Simulation summary

LAK on r²SCAN geometries gives a Zn atom (bonded to 5 O; to 4 O without the defect; 3.46 Å from the defect) at an O vacancy (charge +2; the missing O was bonded to 1 Ga and 3 Zn; nearest metals Ga at 1.8 Å, Zn at 2.2 Å, Zn at 2.3 Å, Zn at 2.3 Å and Zn at 3.1 Å) in amorphous gallium zinc oxide with an atomic Ga:Zn ratio of 1:2 (remark: such values missed their lab check; a learned potential made the glass) a ⁶⁷Zn C_Q of 15.5 MHz.

HSE06 on r²SCAN geometries gives a Zn atom (bonded to 4 O; 3.89 Å from the defect) at interstitial H (charge -1; as H on metal; nearest metals Zn at 1.7 Å, Zn at 1.7 Å, Zn at 1.7 Å, Zn at 3.3 Å and Zn at 3.4 Å) in amorphous indium zinc oxide with an atomic In:Zn ratio of 1:5 (remark: such values missed their lab check; a learned potential made the glass; usually not the lowest form at this charge) a ⁶⁷Zn C_Q of -19.1 MHz.